DFT results

crystal & symmetry & case & theory & result \\
\hline
RbCrS$_{2}$ & R3m & - & MS-B86bl & largest spin moment on one atom 3.049 μB \\
Zn3STe2 & Imm2 & - & PET-OMAD-S (machine-learned potential) & volume 24.8 Å³/atom \\
high-pressure clinoenstatite (MgSiO3) & C2/c & at 8 GPa & DFT (PBEsol) & lowest optical phonon at the zone centre (negative if imaginary) 161.7 cm⁻¹ \\
TiZr2S3Se3 & P3m1 & on the lattice of HfZr2S3Se3 & PBEsol+DMFT & largest lasting moment of a d shell in the paramagnet 0.035 μB; largest instantaneous moment of a d shell 1.422 μB \\
Mn$_{3}$FeAl$_{4}$ & P4/mmm & - & v2-sregTM & density of states within about 0.2 eV of the Fermi level 0.577 states/eV per atom; spin polarisation near the Fermi level -52.20 %; largest spin moment on one atom 2.081 μB \\
GaAlBAs$_{3}$ & Imm2 & - & PBEsol+D3(BJ)-ATM & computed band gap 0.56 eV \\
Sn2Ge9Si & P3m1 & - & SevenNet-0 (machine-learned potential) & formation energy 0.03 eV/atom \\
Ca$_{3}$WO$_{6}$ & C2/m & - & HSE06+BSE & binding energy of the lowest direct exciton 1.157 eV; energy of the lowest bright exciton 4.042 eV; refractive index at 589 nm with excitons 2.176 \\
BaMn2Sb2O & P4/mmm & on the lattice of BaMn2As2O & AM05+U+SOC & net magnetic moment 0.00 μB/atom \\
HfNbCN & P-6m2 & - & PBEsol+DMFT & largest lasting moment of a d shell in the paramagnet 0.051 μB; largest instantaneous moment of a d shell 1.654 μB; mass enhancement of the quasiparticles 1.029 \\
ZrF$_{4}$ & Fdd2 & - & r2SCAN0 & computed smallest direct gap 9.650 eV \\
InAl$_{2}$N$_{3}$ & I-4m2 & -3% uniaxial strain along [110] & r2SCAN meta-GGA & computed band gap 2.15 eV \\
PdSnS2 & R-3m & - & WC & lowest optical phonon at the zone centre (negative if imaginary) 101.4 cm⁻¹ \\
AgCuBi & I4mm & on the lattice of AgCuIn & LDA (VWN) & density of states within about 0.2 eV of the Fermi level 0.319 states/eV per atom; mean Fermi velocity 10.06 10⁵ m/s \\
SiSSe & C2/m & at 1 GPa & rVV10 & computed band gap 1.60 eV \\
Mg2ScPd3 & P4/mmm & - & BEEF-vdW & formation energy -0.79 eV/atom \\